We ran r2SCAN+rVV10 on NiGaSbS4 (space group P3m1) (remark: the magnetic order is undecided) and found that its largest local moment is 1.38 μB, its saturation magnetic polarisation J_s is 0.00 T and its energy change from FM to the most stable non-FM ordering is -1 meV per magnetic atom.
We ran r2SCANh on Ca1 Hf2 O12 Sr1 Ta4 (space group Pmmm) and found that its theoretical energy band gap is 0.2 eV.
When Ga2 Ge3 In1 (space group R3m) is calculated with r2SCAN, the formation energy is 0.0 eV atom⁻¹.
When Ge1 Y3 (space group P2₁/m) is calculated with r2SCAN (remark: the magnetic order is undecided), the largest local moment is 0.24 μB, the saturation magnetic polarisation J_s is 0.00 T, the magnitude of the spin polarisation P at the Fermi energy is 0.00 % and the energy change from FM to the most stable non-FM ordering is -2.1 meV per magnetic atom.
We ran r2SCAN+rVV10 on the (13-3) surface of LiInI4 (space group P21/c) and found that its surface energy σ is 0.1 J m⁻².
When Al3 Cr1 O6 (space group R3̄) is calculated with r2SCAN+U, the modulus of elasticity in shear is 152 GPa and the Young's modulus is 379 GPa.
When Pt2 Zr3 (space group I4/mmm) is calculated with r2SCAN, the density ρ is 11.33 g/cc, the cohesive energy E_c is 6.52 eV atom⁻¹ and the DOS at the Fermi level is 0.822 per eV per atom.
We ran r2SCAN on Al2 Cu2 O5 (space group C2/m) and found that its formation energy is -2.1 eV atom⁻¹.
We ran r2SCAN+rVV10 on Y4FeAs4O (space group R-3m) and found that its formation energy is -1.8 eV atom⁻¹.
We ran r2SCAN on tantalum dinitride (space group C2/m) (no spin) and found that its density ρ is 7.61 g/cc and its cohesive energy E_c is 6.87 eV atom⁻¹.
When Cs1 Cu4 F12 Rb1 (space group Pmn2₁) is calculated with r2SCAN+rVV10, the density ρ is 4.56 g/cc, the energy relative to competing phases is -2 meV atom⁻¹ and the cohesive energy E_c is 3.76 eV atom⁻¹.
When La3 Sb1 Si3 (space group P2/m) is calculated with r2SCAN, the formation energy is -0.9 eV atom⁻¹.